DFT results

DFT-r2SCAN predicts that Y2Ir3CuAl4 (P-4m2, No. 115) has an unscreened Drude ħω_p of 4.42 eV, a smallest eigenvalue of the unscreened plasma frequency tensor of 3.21 eV, a lowest plasmon frequency of 16.27 eV, a −Re(ε)/Im(ε) at a wavelength of 633 nm of 0.37, an αs (opaque sample) of 37 % and a visible light transmittance of a 10 nm film of 30 %. DFT-r2SCAN predicts that BaAg3Al5 (Cmcm, No. 63) has an unscreened Drude ħω_p of 3.98 eV, a smallest eigenvalue of the unscreened plasma frequency tensor of 3.20 eV, a lowest plasmon frequency of 11.34 eV, a −Re(ε)/Im(ε) at a wavelength of 633 nm of 0.07, an αs (opaque sample) of 36 % and a visible light transmittance of a 10 nm film of 18 %. r2SCAN+rVV10 gives CsH2Te (Cmcm) an unscreened Drude ħω_p of 2.76 eV, a smallest eigenvalue of the unscreened plasma frequency tensor of 0.03 eV, a lowest plasmon frequency of 1.72 eV, an onset of interband transitions of 2.21 eV, an energy width of the transparent range above the plasmon of 0.50 eV and an αs (opaque sample) of 73 %. DFT-r2SCAN gives Ti4PdZn (P4/mmm) an unscreened Drude ħω_p of 3.61 eV, a smallest eigenvalue of the unscreened plasma frequency tensor of 2.80 eV, a lowest plasmon frequency of 14.49 eV, a −Re(ε)/Im(ε) at a wavelength of 633 nm of 0.08, an αs (opaque sample) of 41 % and a visible light transmittance of a 10 nm film of 18 %. DFT-r2SCAN gives Hf3CuN (Cmcm) an unscreened Drude ħω_p of 3.40 eV, a smallest eigenvalue of the unscreened plasma frequency tensor of 2.65 eV, a lowest plasmon frequency of 16.13 eV, an αs (opaque sample) of 47 %, a visible light transmittance of a 10 nm film of 27 % and a width of the photon-energy range with hyperbolic dispersion of 0.00 eV. DFT-r2SCAN gives Sc2Mg (P-3m1, No. 164) an unscreened Drude ħω_p of 3.31 eV, a smallest eigenvalue of the unscreened plasma frequency tensor of 2.79 eV, a lowest plasmon frequency of 12.48 eV, a −Re(ε)/Im(ε) at a wavelength of 633 nm of 0.17, an αs (opaque sample) of 40 % and a visible light transmittance of a 10 nm film of 26 %. DFT-r2SCAN gives YPt5Sb (P4/mmm) an unscreened Drude ħω_p of 2.86 eV, a smallest eigenvalue of the unscreened plasma frequency tensor of 2.59 eV, a lowest plasmon frequency of 12.46 eV, an αs (opaque sample) of 40 %, a visible light transmittance of a 10 nm film of 12 % and a width of the photon-energy range with hyperbolic dispersion of 0.00 eV. DFT-r2SCAN predicts that Sr2Pd4Zn3Ge (P-4m2, No. 115) has an unscreened Drude ħω_p of 4.17 eV, a smallest eigenvalue of the unscreened plasma frequency tensor of 2.72 eV, a lowest plasmon frequency of 11.14 eV, a −Re(ε)/Im(ε) at a wavelength of 633 nm of 0.82, an αs (opaque sample) of 33 % and a visible light transmittance of a 10 nm film of 35 %. r2SCAN+rVV10 gives Sr2LaZn2As4 (C2/m, No. 12) an unscreened Drude ħω_p of 2.37 eV, a smallest eigenvalue of the unscreened plasma frequency tensor of 0.27 eV, a lowest plasmon frequency of 0.99 eV, an onset of interband transitions of 1.24 eV, an energy width of the transparent range above the plasmon of 0.25 eV and an αs (opaque sample) of 65 %. DFT-r2SCAN predicts that BaPd2Si2 (C2/c, No. 15) has an unscreened Drude ħω_p of 2.84 eV, a smallest eigenvalue of the unscreened plasma frequency tensor of 2.60 eV, a lowest plasmon frequency of 12.29 eV, an αs (opaque sample) of 49 %, a visible light transmittance of a 10 nm film of 33 % and a width of the photon-energy range with hyperbolic dispersion of 0.00 eV. DFT-r2SCAN gives Ni5ZnAl2 (I4/mmm, No. 139) an unscreened Drude ħω_p of 4.67 eV, a smallest eigenvalue of the unscreened plasma frequency tensor of 3.38 eV, a lowest plasmon frequency of 16.49 eV, a −Re(ε)/Im(ε) at a wavelength of 633 nm of 0.31, an αs (opaque sample) of 38 % and a visible light transmittance of a 10 nm film of 28 %. DFT-r2SCAN gives AgZn6Al5 (C2/m, No. 12) an unscreened Drude ħω_p of 8.46 eV, a smallest eigenvalue of the unscreened plasma frequency tensor of 8.16 eV, a lowest plasmon frequency of 14.31 eV, a −Re(ε)/Im(ε) at a wavelength of 633 nm of 1.4, an αs (opaque sample) of 14 % and a visible light transmittance of a 10 nm film of 13 %.